DFT results

* YRh5 (space group P6/mmm): PBEsol, harmonic lowest non-acoustic phonon frequency at Γ using the PBEsol functional (negative values denote imaginary modes) -51 cm-1, GGA-PBEsol frequency of the top Gamma-point phonon excluding the LO shift 283 cm-1, lowest phonon frequency at cell-doubling q-points (PBEsol, negative if imaginary) -79 cm-1, PBEsol minimum phonon frequency ω_min (negative if imaginary, otherwise set to 0) -79 cm-1, PBEsol highest phonon frequency ω_max 307 cm-1
* AuCd3 (space group P63cm), element: Au: PBEsol, harmonic lowest non-acoustic phonon frequency at Γ using the PBEsol functional (negative values denote imaginary modes) -13 cm-1, GGA-PBEsol frequency of the top Gamma-point phonon excluding the LO shift 162 cm-1, lowest phonon frequency at cell-doubling q-points (PBEsol, negative if imaginary) -8 cm-1, PBEsol minimum phonon frequency ω_min (negative if imaginary, otherwise set to 0) -13 cm-1, PBEsol highest phonon frequency ω_max 165 cm-1
* intermetallic NaAu2Ga (space group Pnma, orthorhombic), element: Na: PBEsol, harmonic lowest non-acoustic phonon frequency at Γ using the PBEsol functional (negative values denote imaginary modes) 8 cm-1, GGA-PBEsol frequency of the top Gamma-point phonon excluding the LO shift 223 cm-1, lowest phonon frequency at cell-doubling q-points (PBEsol, negative if imaginary) 21 cm-1, PBEsol minimum phonon frequency ω_min (negative if imaginary, otherwise set to 0) 0 cm-1, PBEsol highest phonon frequency ω_max 223 cm-1, average phonon frequency (PBEsol) 115 cm-1
* pyrite-type zinc diselenide: PBEsol, harmonic lowest non-acoustic phonon frequency at Γ using the PBEsol functional (negative values denote imaginary modes) 56 cm-1, GGA-PBEsol frequency of the top Gamma-point phonon excluding the LO shift 262 cm-1, lowest phonon frequency at cell-doubling q-points (PBEsol, negative if imaginary) 51 cm-1, PBEsol minimum phonon frequency ω_min (negative if imaginary, otherwise set to 0) 0 cm-1, PBEsol highest phonon frequency ω_max 262 cm-1, average phonon frequency (PBEsol) 133 cm-1
* TeSe3O (space group P1, triclinic), element: Te: PBEsol, harmonic lowest non-acoustic phonon frequency at Γ using the PBEsol functional (negative values denote imaginary modes) 36 cm-1, GGA-PBEsol frequency of the top Gamma-point phonon excluding the LO shift 544 cm-1, lowest phonon frequency at cell-doubling q-points (PBEsol, negative if imaginary) -9 cm-1, PBEsol highest phonon frequency ω_max 650 cm-1
* rocksalt thorium monoselenide: PBEsol, harmonic lowest non-acoustic phonon frequency at Γ using the PBEsol functional (negative values denote imaginary modes) 197 cm-1, GGA-PBEsol frequency of the top Gamma-point phonon excluding the LO shift 197 cm-1, lowest phonon frequency at cell-doubling q-points (PBEsol, negative if imaginary) 27 cm-1, PBEsol minimum phonon frequency ω_min (negative if imaginary, otherwise set to 0) 0 cm-1, PBEsol highest phonon frequency ω_max 200 cm-1, average phonon frequency (PBEsol) 132 cm-1
* NiSbAs (space group Pmn2_1, orthorhombic), element: Sb: PBEsol, harmonic lowest non-acoustic phonon frequency at Γ using the PBEsol functional (negative values denote imaginary modes) 95 cm-1, GGA-PBEsol frequency of the top Gamma-point phonon excluding the LO shift 269 cm-1, lowest phonon frequency at cell-doubling q-points (PBEsol, negative if imaginary) 58 cm-1, PBEsol minimum phonon frequency ω_min (negative if imaginary, otherwise set to 0) 0 cm-1, PBEsol highest phonon frequency ω_max 269 cm-1, average phonon frequency (PBEsol) 168 cm-1
* manganese cobalt boride MnCoB3 (space group Cmcm, orthorhombic): PBEsol, harmonic lowest non-acoustic phonon frequency at Γ using the PBEsol functional (negative values denote imaginary modes) 151 cm-1, GGA-PBEsol frequency of the top Gamma-point phonon excluding the LO shift 916 cm-1, lowest phonon frequency at cell-doubling q-points (PBEsol, negative if imaginary) 88 cm-1, PBEsol minimum phonon frequency ω_min (negative if imaginary, otherwise set to 0) 0 cm-1, PBEsol highest phonon frequency ω_max 943 cm-1, average phonon frequency (PBEsol) 459 cm-1
* wurtzite MgSe (space group P63mc): PBEsol, harmonic lowest non-acoustic phonon frequency at Γ using the PBEsol functional (negative values denote imaginary modes) 54 cm-1, GGA-PBEsol frequency of the top Gamma-point phonon excluding the LO shift 288 cm-1, lowest phonon frequency at cell-doubling q-points (PBEsol, negative if imaginary) 42 cm-1, PBEsol minimum phonon frequency ω_min (negative if imaginary, otherwise set to 0) 0 cm-1, PBEsol highest phonon frequency ω_max 335 cm-1, average phonon frequency (PBEsol) 185 cm-1
* gadolinium nickel oxide GdNi7O12 (space group Im-3, cubic): PBEsol, harmonic lowest non-acoustic phonon frequency at Γ using the PBEsol functional (negative values denote imaginary modes) 123 cm-1, GGA-PBEsol frequency of the top Gamma-point phonon excluding the LO shift 645 cm-1, lowest phonon frequency at cell-doubling q-points (PBEsol, negative if imaginary) 76 cm-1, PBEsol minimum phonon frequency ω_min (negative if imaginary, otherwise set to 0) 0 cm-1, PBEsol highest phonon frequency ω_max 645 cm-1, average phonon frequency (PBEsol) 363 cm-1
* cubic scandium dodecaboride: PBEsol, harmonic lowest non-acoustic phonon frequency at Γ using the PBEsol functional (negative values denote imaginary modes) -65 cm-1, GGA-PBEsol frequency of the top Gamma-point phonon excluding the LO shift 1110 cm-1, lowest phonon frequency at cell-doubling q-points (PBEsol, negative if imaginary) 51 cm-1, PBEsol minimum phonon frequency ω_min (negative if imaginary, otherwise set to 0) -92 cm-1, PBEsol highest phonon frequency ω_max 1110 cm-1
* magnesium niobium oxide Mg2Nb2O7 (space group C2/m, monoclinic): PBEsol, harmonic lowest non-acoustic phonon frequency at Γ using the PBEsol functional (negative values denote imaginary modes) 37 cm-1, GGA-PBEsol frequency of the top Gamma-point phonon excluding the LO shift 909 cm-1, lowest phonon frequency at cell-doubling q-points (PBEsol, negative if imaginary) 25 cm-1, PBEsol minimum phonon frequency ω_min (negative if imaginary, otherwise set to 0) 0 cm-1, PBEsol highest phonon frequency ω_max 994 cm-1, average phonon frequency (PBEsol) 364 cm-1